Calculated properties

compound & space group & case & theory & τ$_{4ph}$⁻¹/τ$_{tot}$⁻¹ for heat-carrying modes (r2SCAN-BTE, T = 300 K) [%] \\
\hline
Zn$_{4}$B$_{6}$O$_{13}$ & I$\bar{4}$3m & temperature: 300 & r²SCAN & 5.7 \\